Computed values

Within DFT-LDA, La1 Mg2 O6 Ta1 [R3̄, rhombohedral] is found to have a calculated band gap of 4.24 eV.

Al5 Ga1 P6 [P4̄m2, tetragonal] (at 1 gigapascals) was studied in HSE, where its calculated band gap equals 2.26 eV.